DFT results

TaIr3B4 (space group P63/m) / r2SCAN / net spin moment: 0.00 Bohr magnetons per atom
Mn2ZnAl6Sb6Te3 (space group R3) / r2SCANh / net spin moment: 0.00 Bohr magnetons per atom
ordered Cd0.5Zn0.5As0.5P0.5 (space group P212121) / r2SCAN / net spin moment: 0.00 Bohr magnetons per atom
ordered Cs0.5Li0.5VSi2O6 (space group C2/m) / r2SCAN+U / net spin moment: 0.00 Bohr magnetons per atom